DFT results

Crystal & Case & Method & Remark & Length of the Ir–H bond [angstrom] & Shortest Ir–Ir bond length [angstrom] & max. Ir-Ir bond distance [angstrom] \\
\hline
bare Ir(111) surface & surface Ir atom (bonded to H and 9 Ir; level with the adsorbate-free surface's top heavy atom; one of 2 alike) beside reacted SiH4 (split into SiH (on Ir) and 3 × H (on Ir)), coverage 0.98 per nm² & r2SCAN+rVV10 & other products may be lower & 1.94 & 2.64 & 2.76 \\